Y6IrO12 (space group #148), +1.5% uniaxial strain parallel to [0001]; r2SCAN; mean transverse strain: -0.401 %